Calculated properties

binary-encounter-Bethe (BEB) theory on Hartree-Fock orbitals with an ωB97M-V threshold gives gaseous ZrCl3(OPh) (name: trichloro(phenoxo)zirconium) (remark: not checked against measurements; Hartree-Fock's electronic state may differ from DFT's) a peak electron-impact TICS of 25.2 Å² and an energy of the electron-impact ionisation cross-section maximum of 76 eV.
a mean-field microkinetic model on rev-vdW-DF2 (worse than guessing on published processes) gives three-step thermal Mo ALD on Mo(110) (molybdocene dihydride, then CH₃CH₂I, then H₂) (doses: 10 Pa for 2 s then 100 Pa for 10 s then 100 Pa for 10 s, with 5 s purges) (remark: this model missed its lab check; the model has no sink for the precursor's carbon, so any that stays limits growth; no growth of Mo, with solid MoC favoured; that may be false, as this functional puts deposition too far uphill; not yet steady) a net Mo atom uptake per ALD cycle at 400 °C of 0.0081 atoms/nm².